Simulation summary

clean GaAs(110) surface, surface As atom (bonded to 3 Ga, and to W of the adsorbate; 0.3 Å below the adsorbate-free surface's top heavy atom) beside the adsorbed product of the step WF6 → WF5* + F*, adsorbed at a surface density of 0.74 × 10¹⁴ per cm²; r2SCAN ΔSCF on r2SCAN+rVV10 geometries (remark: its lab check passed, but had no case like this; the product may have lower forms; less sure, as electrons probably drifted into a level that the hole pulls down); core-level As 3d5/2 binding-energy shift (relative to the substrate's own line) 0.22 eV; final-state (screening) part of the As 3d5/2 shift (relative to the substrate's own line) 0.09 eV